First-principles data

Hf-substituted wurtzite Al$_{0.75}$Sc$_{0.25}$N (cation-site fraction 6.25%) with compensating cation vacancies (cation-site fraction 2.08%), zero external stress, single Al$_{32}$Sc$_{12}$Hf$_3$N$_{48}$ SQS cell, lowest-lying free (unconstrained) switching path found, 48-f.u. cell
functional: r2SCAN+rVV10
cell volume per cation at the saddle point: 22.85 Å3
lattice parameter ratio c/a of the transition-state structure: 1.457
theoretical electronic band gap (at the transition state): 2.8 eV

Si(100)-(2×1), with one F on each dimer atom, etch step (*Ge)2SiF2 + HF(g) → (*Ge)SiF3 + *GeH (HF breaking the Si-Ge back bond; once the site has reacted with 1 F2; Ge in place of three of the site's Si neighbours), 1.18 nm² cell
functional: r2SCAN+rVV10
r(Si-F) at the TS, bond formed: 1.80 angstrom
r(Ge-H) at the TS, bond formed: 1.89 angstrom
r(F-H) at the TS, bond broken: 1.10 angstrom
r(Si-Ge) at the TS, bond broken: 2.86 angstrom
lower limit of the imaginary vibrational frequency at the transition state: 606 cm^-1

non-crystalline Ga-Zn oxide of metal composition Ga:Zn = 1:1, Zn atom (bonded to 4 O; 3.38 Å from the defect) at an O vacancy (charge +2; the missing O was bonded to 2 Ga and 1 Zn; nearest metals Ga at 1.9 Å, Ga at 2.0 Å, Zn at 2.2 Å, Zn at 3.1 Å and Ga at 3.2 Å)
functional: LAK on r2SCAN geometries
remark: such values missed their lab check; a learned potential made the glass
⁶⁷Zn quadrupole coupling C_Q (eQV_zz/h): -17.9 MHz

amorphous InGaZnO$_4$ generated with a cooling rate of 270 K/ps, Zn atom (bonded to 4 O; 3.65 Å from the defect) at interstitial H (charge -1; as a hydroxyl; nearest metals Zn at 2.4 Å, Ga at 2.4 Å, Ga at 2.5 Å, In at 2.7 Å and Zn at 2.7 Å)
functional: HSE06 on r2SCAN geometries
remark: such values missed their lab check; a learned potential made the glass; the structure isn't a minimum in HSE06; it may ionize in a larger cell; metals trap two of the electrons, and in HSE06 such forms are almost never as stable as charge +1
⁶⁷Zn quadrupole coupling C_Q (eQV_zz/h): 21.8 MHz

Al$_2$O$_3$/GaN(0001) stack, N atom (bonded to 4 Ga at 1.94 to 1.97 Å; 1.5 Å into the GaN from the interface at the Ga face (0001) of GaN) in a stack
functional: hybrid DFT (HSE06)
remark: one small model of the interface; the glass has partly ordered
N IAO charge (ground state): -0.85 e

cubic Ag (space group Fm-3m), jump of one solute Ni atom into a neighboring Ag vacancy, jump vector (0, 0.5, 0.5) in fractional coordinates, jump length 2.9 Å
functional: RPBE
remark: not checked against measurements; not relaxed in its magnetic state
migration energy E$_m$: 0.71 eV

cubic titanium carbide TiC (space group Fm-3m), dissolved Mn, rich limits from the elemental reference phases or the onset of spontaneous vacancy formation, neglecting secondary compound phases
functional: optB86b-vdW on r2SCAN geometries
remark: not checked against measurements
Ti-rich equilibrium activation enthalpy of interstitial diffusion, with its most stable site as the zero of energy: 5.08 eV
C-rich equilibrium activation enthalpy of interstitial diffusion, with its most stable site as the zero of energy: 5.94 eV

nitrogen substituting for oxygen in amorphous indium gallium oxide with In:Ga = 1:2, at an O position whose bonds measured 1.94 and 1.97 Å to Ga and 2.19 Å to In before the defect was introduced
functional: DFT (r2SCAN)
remark: a learned potential made the glass; not checked against measurements, and a related check on crystals missed; one site in one model
ΔE$_{rxn}$ of O vacancy filling (½N$_2$ reference, charge 0 → -1, E$_F$ = E$_C$, negative when favored): 0.17 eV
ΔE$_{rxn}$ of O vacancy filling (½N$_2$ reference, charge +2 → -1, E$_F$ = E$_C$, negative when favored): 1.38 eV

CH3NC(CH3)NCH2 adsorbed on Ru/Si-terminated CsCl-type RuSi(110)
functional: detailed balance with unit sticking on RPBE//rev-vdW-DF2
remark: the same calculation in rev-vdW-DF2 missed its lab check on binding energies
log10(k$_d$/s⁻¹) for desorption at 200 °C: 9.8
log10(k$_d$/s⁻¹) for desorption at 300 °C: 11.4
log10(k$_d$/s⁻¹) for desorption at 400 °C: 12.6

amorphous HfO$_2$ with 6.7 OH/nm², reaction [C2F3O2]* + HfCp(NMe2)3 → NMe2* + [C2F3O2]Hf(C5H5)(NMe2)2* (HfCp(NMe2)3 = (cyclopentadienyl)tris(dimethylamido)hafnium) at a full inhibitor layer of CF3COOH (bound by CF3COOH + OH* → C2O2F3* + H2O; 4.2 per nm²), 1.19 nm² supercell, gas pressure 10 Pa
functional: transition-state theory on ωB97M-V//r2SCAN+rVV10
remark: not checked against measurements; an unconfirmed saddle; one patch of a glass that a learned potential made; the product can fall back, so it assumes a further step that takes 1 s; with estimated vibrations
log10 of the net turnover frequency in s⁻¹ at 150 °C, neglecting competing reactions: -14.1
log10 of the net turnover frequency in s⁻¹ at 250 °C, neglecting competing reactions: -14.8
log10 of the net turnover frequency in s⁻¹ at 350 °C, neglecting competing reactions: -15.3

interstitial C at the metastable form of the coincidence interface of Si-terminated NiSi2(111) with O-terminated α-quartz SiO2(0001), one solute atom per 0.88 nm², matched at 7:4 surface cells, rotated by 19.1°, SiO2 strained by 2.4% and 2.4%
functional: DFT (PBEsol)
remark: the same calculation in r2SCAN missed its lab check; an idealized interface, with no sites tried inside the SiO2; the partner has distorted; the clean interface may be only metastable; the conductor would break within itself first; the fracture surfaces are metastable; the bare oxygen-rich face may have a lower form
effect of solute on work of separation, per solute atom, Rice-Wang (positive = cohesion-enhancing, negative = embrittling), NiSi$_2$-side fracture surface carrying the solute: -0.26 eV

amorphous In-Ga-Zn oxide (In:Ga:Zn = 4:2:3), 96 O atoms, defect-free, quenched sample 1
functional: DFT (r2SCAN)
remark: such values missed their lab check; a learned potential made the glass
absolute oxygen-17 quadrupolar coupling C_Q averaged over all oxygen atoms: 3.32 MHz
⟨abs(C_Q)⟩ of ¹⁷O over the 37 sites with 3 metal–O bonds each: 4.66 MHz
⟨abs(C_Q)⟩ of ¹⁷O over the 59 sites with 4 metal–O bonds each: 2.48 MHz

monoclinic ZrO2 (space group P21/c), N on O's site next to interstitial H, charge +1, spin 1/2, on the O site with 3 Zr at a mean 2.09 Å, about C1 symmetry, nucleus: Zr with 6 O at 2.10 to 2.22 Å, 1 N at 2.22 Å and 1 H at 2.38 Å, 2.22 Å from the atom with the most spin
functional: hybrid DFT (HSE06)
remark: this charge is never the stable one; the isotropic part lacks core polarization
⁹¹Zr anisotropic hyperfine coupling constant b (A∥ = a + 2b): -1.55 MHz

CH$_2$C(C)CHC adsorbed on Ru(0001) with an O precoverage of 9.8 nm⁻², simulation cell of 1.02 nm² in the surface plane
functional: RPBE//rev-vdW-DF2
remark: the same calculation in rev-vdW-DF2 missed its lab check on clean surfaces; the layer rearranges into a higher form than its reference, and a lower one may exist
formation energy referenced to gas-phase CH$_4$ and H$_2$: 8.35 eV
adsorption energy relative to that on the clean surface (positive = destabilized): 2.24 eV

pristine Cu(111), reaction Hf(NMe2)4 → C8H23HfN4* + H* (by C-H scission; Hf(NMe2)4 = tetrakis(dimethylamido)hafnium) at a full inhibitor layer of diethyl sulfide (bound by Et2S → C4H9S* + ½ H2; 2.7 per nm²), lateral cell area: 1.48 nm²
functional: rev-vdW-DF2//r2SCAN+rVV10
remark: not checked against measurements; the inhibitors move aside, over an unknown barrier
apparent barrier (transition state vs. separated reactants): 1.04 eV
E$_{TS}$ − E$_{IS}$, with the adsorbed state as initial state (IS): 1.68 eV

elementary step TiH(NH)F* → TiH(NH)* + F* at the N/Ti-terminated (100) surface of TiN
functional: harmonic transition-state theory on r2SCAN+rVV10//rev-vdW-DF2
remark: the same calculation in rev-vdW-DF2 missed its lab check on barriers
log₁₀ of the forward rate constant k$_f$ (s⁻¹) at 200 °C: -7.4
log₁₀ of the forward rate constant k$_f$ (s⁻¹) at 300 °C: -3.9
log₁₀ of the forward rate constant k$_f$ (s⁻¹) at 400 °C: -1.4
log10 of the backward rate constant in site⁻¹ s⁻¹ at 300 °C and unit coverages: 6.2

reaction of SiF$_3$–OSiF$_3$ (model compound for SiO$_2$) with HF and the H$_3$O⁺ ion that cleaves the Si–O linkage in water, explicit solvation by 3 extra waters, 1 molar etchant in preassociated form, associative channel, distinct from the lowest channel identified
functional: LC-ωPBE-D3(BJ)/SMD//B3LYP-D4
remark: this method missed its lab check
Gibbs free energy barrier at 25 °C (largest rise from the reactants or any preceding minimum): 54.0 kJ/mol

gaseous PdOF⁻, triplet, anion of: fluorooxopalladium
functional: PBE0-D3(BJ)//ωB97X-D3(BJ)
remark: the singlet is spin-contaminated, so the true gap is probably about twice this
triplet-to-singlet electronic energy change: 0.34 eV

gaseous InF3(SMe2)⁺, doublet, in loosely held pieces, cation of: (dimethyl sulfide)trifluoroindium
functional: ωB97X-D3(BJ)
shortest In–F interatomic distance: 1.889 angstrom
In–S distance: 3.807 angstrom

anatase polymorph of TiO$_2$ with 2 O-site vacancies and substitution of 4 Ti by La per 8 formula units, energetically most favorable arrangement found, stress-free (P21/c), referred to the ideal anatase cell with a ≤ b
functional: r2SCAN+rVV10
remark: not checked against measurements; the anatase cell is probably only metastable; the anatase cell is partly reconstructed
a-axis lattice constant: 3.740 angstrom
b lattice parameter: 4.030 angstrom
unit-cell edge length c: 11.834 angstrom
V$_{cell}$/Z: 44.16 Å3
largest absolute difference between a cell angle and 90°: 8.0 °

freestanding (11-20)-oriented film of wurtzite GaN (P63mc, 10 cation layers thick), adsorbate-free
functional: one-shot HSE06 on r2SCAN+rVV10 orbitals and geometries
remark: not checked against measurements
surface energy (mean of both faces): 1.9 J m⁻²
energy difference ΔE relative to the bulk P63mc wurtzite polymorph: 334.8 meV per cation

hydroxylated (101) surface of α-cristobalite SiO$_2$, 4.9 OH nm⁻², all single silanols, reaction O-H* + Hf(MeCp)2Me(OMe) → O-Hf(MeCp)Me(OMe)* + MeCpH (first ligand exchange), 1.63 nm² slab cell
functional: RPBE//r2SCAN+rVV10
remark: r2SCAN+rVV10 missed its lab check on barriers
surface reaction barrier from the adsorbed reactant, E$_{act}$: 1.23 eV
apparent activation energy (TS relative to the separated reactants): 1.50 eV
reverse barrier from the adsorbed products: 0.76 eV
overall kinetic barrier for reaction and desorption (largest cumulative climb between any state and a later one): 1.71 eV

adsorbed layer of F atoms on Rh(111), simulation cell of 1.01 nm² in the surface plane
functional: rev-vdW-DF2
remark: at best metastable in rev-vdW-DF2; may be far too high, as forms that rebuild the surface were set aside
adlayer formation energy per adsorbate at 19.9/nm², with gas-phase F$_2$ as the reference state: -1.49 eV

amorphous WO$_3$, OH coverage 4.1 nm⁻² (native WOx model), reaction [C4H10O3P]* + Ru(tmm)(CO)3 → [C4H10O3P]Ru(tmm)(CO)2* + CO (Ru(tmm)(CO)3 = tricarbonyl(trimethylenemethane)ruthenium) at a full inhibitor layer of butylphosphonic acid (bound by BuPO3H2 + OH* → PC4H10O3* + H2O; 1.4 per nm²), lateral cell area: 1.46 nm²
functional: rev-vdW-DF2//r2SCAN+rVV10
remark: not checked against measurements; a structure isn't fully relaxed; its electronic state is in doubt; may be too low, as electrons probably enter the slab's coarsely sampled conduction band; one patch of a glass that a learned potential made
ΔE, separated reactants → separated products: 1.28 eV